First-principles data

Q: What does harmonic transition-state theory on optB88-vdW//rev-vdW-DF2 give for the reaction W((CH3)3CN)2(N(CH3)2)2* → W((CH3)3CN)2(N(CH3)2)* + N(CH3)2* on W(110) (remark: the same calculation in rev-vdW-DF2 missed its lab check on barriers)?
A: The log10 of the forward rate constant in s⁻¹ (200 °C) is 11.9, the log10 of the forward rate constant in s⁻¹ (300 °C) is 12.2, the log10 of the forward rate constant in s⁻¹ (400 °C) is 12.5, the log10 of the backward rate constant in s⁻¹ (300 °C, per site at unit coverages) is 3.3 and the log10 of the reaction probability per collision from the gas (300 °C) is 0.0.

Task: estimate the harmonic transition-state theory on r2SCAN+rVV10//rev-vdW-DF2 result for AlHF2* → AlHF* + F* on Mo(110) (remark: the same calculation in rev-vdW-DF2 missed its lab check on barriers; a bond is so stretched that an adsorbate may be little more than its pieces).
Answer: log10 of the forward rate constant in s⁻¹ (200 °C) 7.0, log10 of the forward rate constant in s⁻¹ (300 °C) 8.1 and log10 of the forward rate constant in s⁻¹ (400 °C) 8.9

Q: What does harmonic transition-state theory on optB88-vdW//rev-vdW-DF2 give for the decomposition of adsorbed CHC to adsorbed CH and adsorbed atomic carbon over the Mo/N-terminated (001) surface of β-Mo2N (remark: the same calculation in rev-vdW-DF2 missed its lab check on barriers; the saddle has no imaginary mode on a rigid slab; a much lower path may exist)?
A: The log10 of the forward rate constant in s⁻¹ (200 °C) is -5.3, the log10 of the forward rate constant in s⁻¹ (300 °C) is -2.2, the log10 of the forward rate constant in s⁻¹ (400 °C) is 0.0 and the log10 of the backward rate constant in s⁻¹ (300 °C, per site at unit coverages) is -12.0.

Q: What does harmonic transition-state theory on optB88-vdW//rev-vdW-DF2 give for the reaction Ru(cymene)(tmm)* → Ru(cyclo[C(CH(CH3)2)CHCHC(CH2)CHCH])(tmm)* + H* on Ru(0001) precovered with 5.0 H per nm² (1.59 nm² cell, cymene: p-cymene, tmm: trimethylenemethane) (remark: the same calculation in rev-vdW-DF2 missed its lab check on clean surfaces' barriers; the search may have missed a lower arrangement of the layer; may be too fast, as any rise to the separated fragments isn't counted)?
A: The log10 of the forward rate constant in s⁻¹ (200 °C) is 10.3, the log10 of the forward rate constant in s⁻¹ (300 °C) is 10.8 and the log10 of the forward rate constant in s⁻¹ (400 °C) is 11.1.

Q: What does harmonic transition-state theory on rev-vdW-DF2 give for *Mo(OH) → *MoO + *H on t-MoSi2(112) (tetragonal phase, Si-terminated) (remark: this method missed its lab check on barriers)?
A: The log10 of the forward rate constant in s⁻¹ (200 °C) is -0.4, the log10 of the forward rate constant in s⁻¹ (300 °C) is 1.8, the log10 of the forward rate constant in s⁻¹ (400 °C) is 3.4 and the log10 of the backward rate constant in s⁻¹ (300 °C, per site at unit coverages) is -0.6.

Q: What does harmonic transition-state theory on rev-vdW-DF2 give for the reaction CH3CH* + O* → CH2CH* + OH* on the Rh(111) surface (remark: this method missed its lab check on barriers)?
A: The log10 of the forward rate constant in s⁻¹ (200 °C, per site at unit coverages) is -0.7, the log10 of the forward rate constant in s⁻¹ (300 °C, per site at unit coverages) is 1.6, the log10 of the forward rate constant in s⁻¹ (400 °C, per site at unit coverages) is 3.3 and the log10 of the backward rate constant in s⁻¹ (300 °C, per site at unit coverages) is 3.5.

Task: estimate the harmonic transition-state theory on RPBE//rev-vdW-DF2 result for IrO2* → IrO* + O* on Ir(111).
Answer: log10 of the forward rate constant in s⁻¹ (200 °C) 5.3, log10 of the forward rate constant in s⁻¹ (300 °C) 6.6, log10 of the forward rate constant in s⁻¹ (400 °C) 7.5 and log10 of the backward rate constant in s⁻¹ (300 °C, per site at unit coverages) 4.0

Q: What does harmonic transition-state theory on r2SCAN+rVV10//rev-vdW-DF2 give for the transfer of CH3 from adsorbed Si(CH3)2(OC(CH3)(CHC(CH3)(O))) to the Ni(111) surface to leave adsorbed Si(CH3)(OC(CH3)(CHC(CH3)(O))) (remark: the same calculation in rev-vdW-DF2 missed its lab check on barriers)?
A: The log10 of the forward rate constant in s⁻¹ (200 °C) is 9.0, the log10 of the forward rate constant in s⁻¹ (300 °C) is 9.6, the log10 of the forward rate constant in s⁻¹ (400 °C) is 10.0 and the log10 of the backward rate constant in s⁻¹ (300 °C, per site at unit coverages) is 7.5.

Task: estimate the harmonic transition-state theory on rev-vdW-DF2 result for the reaction TaNCl* + H* → TaN* + HCl* on N-terminated ε-TaN(10-11) (remark: this method missed its lab check on barriers; only an estimate, as no saddle converged; a reactant or product has no intact minimum).
Answer: log10 of the forward rate constant in s⁻¹ (200 °C, per site at unit coverages) -24.6, log10 of the forward rate constant in s⁻¹ (300 °C, per site at unit coverages) -18.0 and log10 of the forward rate constant in s⁻¹ (400 °C, per site at unit coverages) -13.4

Q: What does harmonic transition-state theory on RPBE//rev-vdW-DF2 give for the migration of the cyclic ligand from Ni(cyclo[C(CHCH3)CHCHCHCH])* onto the Al/Ni-terminated NiAl(110) surface, leaving a bare Ni adatom (remark: DFT didn't follow the whole path)?
A: The log10 of the forward rate constant in s⁻¹ (200 °C) is -4.6, the log10 of the forward rate constant in s⁻¹ (300 °C) is -1.5, the log10 of the forward rate constant in s⁻¹ (400 °C) is 0.7 and the log10 of the backward rate constant in s⁻¹ (300 °C, per site at unit coverages) is 10.1.

Q: What does harmonic transition-state theory on r2SCAN+rVV10//rev-vdW-DF2 give for *CH3CH → *CH3C + *H on Al3Ti(110) (Al-terminated) (remark: the same calculation in rev-vdW-DF2 missed its lab check on barriers)?
A: The log10 of the forward rate constant in s⁻¹ (200 °C) is 8.7, the log10 of the forward rate constant in s⁻¹ (300 °C) is 9.5, the log10 of the forward rate constant in s⁻¹ (400 °C) is 10.1 and the log10 of the backward rate constant in s⁻¹ (300 °C, per site at unit coverages) is 10.8.

Q: What does harmonic transition-state theory on RPBE//rev-vdW-DF2 give for the Cp_ad → CHCHCHCHCH_ad reaction on the (0001) face of Co?
A: The log10 of the forward rate constant in s⁻¹ (200 °C) is 3.3, the log10 of the forward rate constant in s⁻¹ (300 °C) is 4.9, the log10 of the forward rate constant in s⁻¹ (400 °C) is 6.1 and the log10 of the backward rate constant in s⁻¹ (300 °C) is 8.8.

Q: What does harmonic transition-state theory on optB88-vdW//rev-vdW-DF2 give for the reaction ZrCpCl* → ZrCl* + (Cp)* on Si-terminated ZrSi2(021) (axes c < a < b) (remark: the same calculation in rev-vdW-DF2 missed its lab check on barriers; DFT didn't follow the whole path)?
A: The log10 of the forward rate constant in s⁻¹ (200 °C) is -3.9, the log10 of the forward rate constant in s⁻¹ (300 °C) is -0.8, the log10 of the forward rate constant in s⁻¹ (400 °C) is 1.4 and the log10 of the backward rate constant in s⁻¹ (300 °C, per site at unit coverages) is 7.6.

Task: estimate the harmonic transition-state theory on RPBE//rev-vdW-DF2 result for adsorbed TiBr2 + adsorbed H → adsorbed TiBr + adsorbed HBr on Si-terminated C54-TiSi2(111).
Answer: log10 of the forward rate constant in s⁻¹ (200 °C, per site at unit coverages) 1.4, log10 of the forward rate constant in s⁻¹ (300 °C, per site at unit coverages) 3.5, log10 of the forward rate constant in s⁻¹ (400 °C, per site at unit coverages) 4.9 and log10 of the backward rate constant in s⁻¹ (300 °C, per site at unit coverages) 11.4

Q: What does harmonic transition-state theory on rev-vdW-DF2 give for the reaction Zn(C2H5)(acac)* → Zn(C2H5)* + acac* on Cu(111) (acac: acetylacetonate) (remark: this method missed its lab check on barriers)?
A: The log10 of the forward rate constant in s⁻¹ (200 °C) is 9.9, the log10 of the forward rate constant in s⁻¹ (300 °C) is 10.4, the log10 of the forward rate constant in s⁻¹ (400 °C) is 10.8, the log10 of the backward rate constant in s⁻¹ (300 °C, per site at unit coverages) is 12.1 and the log10 of the reaction probability per collision from the gas (300 °C) is 0.0.

Q: What does harmonic transition-state theory on r2SCAN+rVV10//rev-vdW-DF2 give for the reaction Al(CH3O)(CH3)2* → Al(CH3O)(CH3)* + CH3* on Al-terminated Al3Ta(110) (remark: the same calculation in rev-vdW-DF2 missed its lab check on barriers; only an estimate, as no saddle converged)?
A: The log10 of the forward rate constant in s⁻¹ (200 °C) is 10.9, the log10 of the forward rate constant in s⁻¹ (300 °C) is 11.6, the log10 of the forward rate constant in s⁻¹ (400 °C) is 12.0, the log10 of the backward rate constant in s⁻¹ (300 °C, per site at unit coverages) is 13.1 and the log10 of the reaction probability per collision from the gas (300 °C) is 0.0.

Q: What does harmonic transition-state theory on optB88-vdW//rev-vdW-DF2 give for SiH4* dissociation to SiH3* + H* over Si-terminated TiSi(210) (lattice constants b < c < a) (remark: the same calculation in rev-vdW-DF2 missed its lab check on barriers)?
A: The log10 of the forward rate constant in s⁻¹ (200 °C) is 10.9, the log10 of the forward rate constant in s⁻¹ (300 °C) is 11.4, the log10 of the forward rate constant in s⁻¹ (400 °C) is 11.7, the log10 of the backward rate constant in s⁻¹ (300 °C, per site at unit coverages) is 10.9 and the log10 of the reaction probability per collision from the gas (300 °C) is 0.0.